First-principles data

compound, symmetry, system, theory, quadrupole coupling constant CQ(²⁷Al) [MHz], net spin within the atom's Voronoi cell [electrons]
wurtzite AlN, P63mc, "S on N's site next to Ti on Al's site, charge +1, spin 1/2, about Cs symmetry, nucleus: Al with 4 N at 1.86 to 1.91 Å, 3.26 Å from the atom with the most spin, mean of 2 alike", DD-PBE0 on HSE06 geometries, 2.66, 0.003
α-Al2O3, R-3c, "Bi on Al's site, charge -1, spin 1/2, about C3 symmetry, nucleus: Al with 6 O at 1.80 to 1.99 Å, 3.92 Å from the atom with the most spin, mean of 3 alike", PBEsol on HSE06 geometries, -5.01, 0.002